Q: What does DFT (r2SCAN) give for Y4Rh9Ge5 (R-3m)?
A: The resistivity times mean free path along worst axis is 33.7 ×10⁻¹⁶ Ω m².

Q: What does DFT (r2SCAN) give for SrMg11Ni (C2/m)?
A: The resistivity times mean free path along worst axis is 15.8 ×10⁻¹⁶ Ω m².

Task: estimate the DFT (r2SCAN) result for tetragonal ordered Sr0.25Ca0.75Au (P4/mmm).
Answer: resistivity times mean free path along worst axis 10.6 ×10⁻¹⁶ Ω m²

Q: What does DFT (r2SCAN) give for trigonal SrAl2SnSi (P3m1)?
A: The resistivity times mean free path along worst axis is 152 ×10⁻¹⁶ Ω m².

Task: estimate the DFT (r2SCAN) result for orthorhombic NiPtCu (Imm2).
Answer: resistivity times mean free path along worst axis 11.0 ×10⁻¹⁶ Ω m² and spin polarisation of current 48 %

Task: estimate the DFT (r2SCAN) result for tetragonal CaAg6Ge2 (P4/mmm).
Answer: resistivity times mean free path along worst axis 15.5 ×10⁻¹⁶ Ω m²

Task: estimate the DFT (r2SCAN) result for rhombohedral Hf6SnC (R-3).
Answer: resistivity times mean free path along worst axis 27.7 ×10⁻¹⁶ Ω m²

Q: What does DFT (r2SCAN) give for orthorhombic CaFeIr (Imma)?
A: The resistivity times mean free path along worst axis is 18.0 ×10⁻¹⁶ Ω m².

Task: estimate the DFT (r2SCAN) result for hexagonal NiPdAs (P-62m).
Answer: resistivity times mean free path along worst axis 13.3 ×10⁻¹⁶ Ω m²

Task: estimate the DFT (r2SCAN) result for Ta2Pd (P4/nmm).
Answer: resistivity times mean free path along worst axis 14.6 ×10⁻¹⁶ Ω m²

Task: estimate the DFT (r2SCAN) result for rhombohedral Y4RuCu2Zn (R-3m).
Answer: resistivity times mean free path along worst axis 14.0 ×10⁻¹⁶ Ω m²

Q: What does DFT (r2SCAN) give for tetragonal Hf3Ge2 (P4/mbm)?
A: The resistivity times mean free path along worst axis is 18.4 ×10⁻¹⁶ Ω m².

Q: What does DFT (r2SCAN) give for tetragonal Y5Ni2Pd (I4/mcm)?
A: The resistivity times mean free path along worst axis is 26.2 ×10⁻¹⁶ Ω m² and the spin polarisation of current is 18 %.

Task: estimate the DFT (r2SCAN) result for orthorhombic Au8Ga (Immm).
Answer: resistivity times mean free path along worst axis 11.9 ×10⁻¹⁶ Ω m²

Q: What does DFT (r2SCAN) give for rhombohedral In12Ga6Ge (R-3)?
A: The resistivity times mean free path along worst axis is 17.0 ×10⁻¹⁶ Ω m².

Task: estimate the DFT (r2SCAN) result for orthorhombic TiCo5 (Cmmm).
Answer: resistivity times mean free path along worst axis 16.4 ×10⁻¹⁶ Ω m² and spin polarisation of current 10 %